Formula, Symmetry, Functional, Remark, Calculated VBM–CBM gap [eV], measured
NaSmTe2, R-3m, HSE06 hybrid DFT, 4f levels left out, 1.72, -
Ni3(SeO3)3·H2O, P-1, HSE06 hybrid DFT, -, 4.55, -
Cs₂RbTl₃Cl₆, C2/m, HSE06 hybrid DFT, -, 4.42, -
Cs₃HgCd₂F₉, P-3m1, HSE06 hybrid DFT, -, 4.09, -
SrLaAuTe₂Se, Cmcm, r²SCAN+rVV10, -, 1.17, -
NaCrVCl₆, P-31c, r²SCAN+U, -, 1.04, -
Cs₂Cu₂ZrS₄, C222, HSE06 hybrid DFT, -, 3.02, -
kusachiite (copper bismuthate), -, HSE06 hybrid DFT, -, 3.09, band gap = 1.75 eV
K₂SrOsO₆, I4/m, HSE06 hybrid DFT, -, 2.20, -
Y2RuPdC, P4/mmm, HSE06 hybrid DFT, -, 0.00, -
K₂Nd₂PaSe₆, C2/m, HSE06 hybrid DFT, 4f levels left out, 2.01, -
Ba₃Al₁₀TiO₂₀, C2/m, HSE06 hybrid DFT, -, 5.11, -
UTiCl6, C2/m, HSE06 hybrid DFT, -, 0.96, -
NaBaH, P4/nmm, HSE06 hybrid DFT, -, 0.00, -
beta-molybdic oxide, P2₁/c, HSE06 hybrid DFT, -, 3.05, MoO3 (Pnma): band gap = 2.9 eV
(CO₂)(Cl₂), C2/m, HSE06 hybrid DFT, -, 4.59, -
Zn2(AsO4)(OH), P-1, HSE06 hybrid DFT, -, 4.52, -
Li₃Ni₃FeO₈, P-1, HSE06 hybrid DFT, -, 1.70, -
Ag₂PbAlF₈, P-1, HSE06 hybrid DFT, -, 0.70, -
ScAgSn, P-62m, HSE06 hybrid DFT, -, 0.00, -
BiAuSe2, R-3m, HSE06 hybrid DFT, -, 1.25, -
K₂CdBr₄, P2₁, HSE06 hybrid DFT, -, 4.49, -
K₂Pb₂TeSe₂, C2/m, r²SCAN+rVV10, -, 1.00, -
Ti₆Ni₅Rh, C2/m, r2SCAN meta-GGA, -, 0.00, -
NiMn₅O₄(BO₃)₂, Pmc2₁, r²SCAN+U, -, 0.30, -
CoTaO₄, C2/m, HSE06 hybrid DFT, -, 3.40, -
Ba₃GaSb₂O₉, P-3m1, r2SCAN meta-GGA, -, 0.00, -
Zn₃MnTe₄, P-43m, r²SCAN+rVV10, -, 1.74, -
Na₂Y(CO₃)₂(OH), C2/c, HSE06 hybrid DFT, -, 6.73, -
CsPuCl6, C2/m, HSE06 hybrid DFT, -, 2.13, -
ordered Cs₀.₅Na₀.₅NpCl₄, C2/m, r²SCAN+rVV10, -, 1.74, -
NaMnBr₄, C2/c, r²SCAN+U+rVV10, -, 0.80, -